DFT results

Task: estimate the vdW-DF-C09 result for In₂Pd₃La (P6₃/mmc).
Answer: average DOS within approximately ±0.4 eV of the Fermi level 0.547 states/eV per atom

Q: What does mBEEF give for the Sb_As defect in Sc₅As₄S (I4/m) (1 in every 16 substituted)?
A: The average DOS within approximately ±0.4 eV of the Fermi level is 0.240 states/eV per atom.

Task: estimate the HSE06 result for Hf3Rh3Ni2B (P-62m).
Answer: average DOS within approximately ±0.4 eV of the Fermi level 0.261 states/eV per atom

Task: estimate the PBEsol result for a neutral Cr vacancy in C15 ZrCr2 (Fd-3m) (24-atom cell).
Answer: average DOS within approximately ±0.4 eV of the Fermi level 1.116 states/eV per atom

Task: estimate the LDA result for the Ga_In defect in InY₄S₂ (P2₁/m) (1 in every 4 substituted).
Answer: average DOS within approximately ±0.4 eV of the Fermi level 0.645 states/eV per atom

Task: estimate the PBEsol result for the In_Ga defect (5-fold site) in Ga₆La (P4/nbm) (1 in every 24 substituted).
Answer: average DOS within approximately ±0.4 eV of the Fermi level 0.249 states/eV per atom

Task: estimate the optB88-vdW result for Mg2YCu2Ge2 (R-3m).
Answer: average DOS within approximately ±0.4 eV of the Fermi level 0.232 states/eV per atom

Q: What does LDA give for Sn3Ge3Si (Cm)?
A: The average DOS within approximately ±0.4 eV of the Fermi level is 0.084 states/eV per atom.

Task: estimate the r2SCAN result for the Hf_Ba defect (20-fold site) in Pt₃Ba (C2/m) (1 in every 9 substituted).
Answer: average DOS within approximately ±0.4 eV of the Fermi level 0.565 states/eV per atom

Task: estimate the HSE06 result for the neutral V_Ta defect (site 3 of 5) in NbTa₇C₈ (P2/m) (periodic cell with 32 atoms).
Answer: average DOS within approximately ±0.4 eV of the Fermi level 0.238 states/eV per atom

Task: estimate the MS-PBEl result for Pd3Ag2S (P4132).
Answer: average DOS within approximately ±0.4 eV of the Fermi level 0.334 states/eV per atom

Q: What does r²SCAN+D3(BJ) give for the Cl_Se defect (site 4 of 7) in Ta₂Hf₃S₃Se₇ (P3m1) (1 in every 21 substituted)?
A: The average DOS within approximately ±0.4 eV of the Fermi level is 0.351 states/eV per atom.

Task: estimate the HSE06 result for the S_N defect (site 1 of 2) in AlGa₅N₂As₄ (Cm) (1 in every 6 substituted).
Answer: average DOS within approximately ±0.4 eV of the Fermi level 0.096 states/eV per atom

Q: What does r²SCAN+SOC give for Hf₄MgS₈ (C2/m)?
A: The average DOS within approximately ±0.4 eV of the Fermi level is 0.341 states/eV per atom.

Task: estimate the PBEsol result for a neutral N interstitial in Cr2NbMoN4 (P3m1) (32-atom cell).
Answer: average DOS within approximately ±0.4 eV of the Fermi level 0.454 states/eV per atom, degree of spin polarisation around E_F 0.17 %, total magnetization of the cell 0.310 Bohr magnetons and largest local spin magnetic moment μ_spin 1.078 Bohr magnetons

Q: What does PBEsol give for a neutral Au vacancy (10-fold site) in Sr2Au6Ge3 (P31m) (33-atom cell)?
A: The average DOS within approximately ±0.4 eV of the Fermi level is 0.400 states/eV per atom.

Q: What does SG4 give for Pd substituting for Ag (6-fold site) in MgLaAg (P-62m) (1 in 9)?
A: The average DOS within approximately ±0.4 eV of the Fermi level is 0.977 states/eV per atom.

Q: What does LDA give for a neutral Al vacancy in Ca2AlO4 (I4/mmm) (35-atom cell)?
A: The average DOS within approximately ±0.4 eV of the Fermi level is 0.654 states/eV per atom.

Q: What does HISS give for the Be_Ge defect in Mn₃Ge (P6₃/mmc) (25% Be doping)?
A: The average DOS within approximately ±0.4 eV of the Fermi level is 0.361 states/eV per atom, the degree of spin polarisation around E_F is -38.84 %, the total magnetization of the cell is 52.21 Bohr magnetons and the largest local spin magnetic moment μ_spin is 4.453 Bohr magnetons.

Task: estimate the r2SCAN result for a neutral Sr vacancy (9-fold site) in Sr5Ge2Sb (Fmmm) (32-atom cell).
Answer: average DOS within approximately ±0.4 eV of the Fermi level 0.307 states/eV per atom

Task: estimate the HISS result for the neutral Hᵢ defect in Al₄RhLa₂Ge₂ (C2/m) (periodic cell with 36 atoms).
Answer: average DOS within approximately ±0.4 eV of the Fermi level 0.288 states/eV per atom

Q: What does HSE06 give for the neutral Sc_Sn defect in Sn₂Sc₂Mg (P4/mbm) (periodic cell with 30 atoms)?
A: The average DOS within approximately ±0.4 eV of the Fermi level is 0.451 states/eV per atom.

Q: What does rVV10 give for HfTe₃ (P2₁/m)?
A: The average DOS within approximately ±0.4 eV of the Fermi level is 0.334 states/eV per atom.

Q: What does PBEsol give for the Si_As defect (site 2 of 4) in Ga₈N₃As₄Sb (P3m1) (8.33% Si doping)?
A: The average DOS within approximately ±0.4 eV of the Fermi level is 0.138 states/eV per atom.